We ran DFT-PBEsol on CsCl-type SrTe [Pm-3m] (at 1 GPa) and found that its photon energy at which the absorption coefficient reaches 10 μm⁻¹ is 1.708 eV, its reflectance R at λ = 589 nm is 30.43 %, its refractive index at 589 nm is 3.287, its extinction coefficient k at 589 nm is 0.722, its refractive index at 193 nm is 1.462 and its extinction coefficient k at 193 nm is 2.374. In experiments on SrTe (Fm-3m) at ambient pressure, the refractive index is 2.41 (at 589 nm).